When the (010) surface of TaNbAu2 (space group Cmm2) (4.2 Å film) is calculated with optB88-vdW, the D(E) averaged from about 0.2 eV below to about 0.2 eV above E$_F$ is 0.668 states/eV per atom. When a free-standing 2D crystal of monoclinic HfTiVSe$_6$ (space group Cm, monoclinic) (1 layer) is calculated with vdW-DF-cx, the D(E) averaged from about 0.2 eV below to about 0.2 eV above E$_F$ is 0.504 states/eV per atom, the spin polarization near E$_F$ is 82.21 % and the max. atomic spin moment m$_s$ is 1.290 μB. We ran BEEF-vdW on a (001)-oriented slab of ordered Mg$_2$In$_{2.5}$Ga$_{0.5}$ (about 14 Å thick (on the ordered crystal's own axes), with Pb for the outermost In) and found that its D(E) averaged from about 0.2 eV below to about 0.2 eV above E$_F$ is 0.453 states/eV per atom. We ran r²SCAN+SOC on cubic Y$_2$CuGa (space group Fm-3m, cubic) and found that its D(E) averaged from about 0.2 eV below to about 0.2 eV above E$_F$ is 0.617 states/eV per atom and its mean Fermi velocity ⟨v$_F$⟩ is 3.204 10⁵ m/s.